Computed values

At the r2SCAN-L level, K2AuF [R-3m] (with the lattice vectors of Rb2AuF) shows a theoretical minimum direct energy gap of 2.792 eV.
According to GW (G0W0@PBE), Li7TaO6 [R3] (uniaxially strained by +2.4% along [0001]) has a theoretical minimum direct energy gap of 6.931 eV.
According to GW (G0W0@PBEsol), ordered In0.25Al0.75Sb [R3m] has a theoretical minimum direct energy gap of 1.374 eV.
According to hybrid DFT (HSE06), InGaAl2N4 [P-42m] (-1% biaxial strain in the (001) plane) has a theoretical minimum direct energy gap of 3.164 eV.
According to HISS, Hf2SnS2Se4 [P3m1] (-3% biaxial strain in the (0001) plane) has a theoretical minimum direct energy gap of 2.162 eV.
At the hybrid DFT (HSE06) level, PbZn4SeTe4 [R3m] shows a theoretical minimum direct energy gap of 1.438 eV.
According to hybrid DFT (HSE06), Ga2Se3 [I41md] (+2.4% biaxial strain in the (001) plane) has a theoretical minimum direct energy gap of 2.708 eV. When unstrained Ga2Se3 (α, sphalerite, F-43m) is measured, the smallest direct gap is 2.1 eV.
According to RS-DDH, monoclinic yttrium niobate has a theoretical minimum direct energy gap of 5.928 eV. As measured, it has an optical gap of 4.3 eV (luminescence excitation spectrum).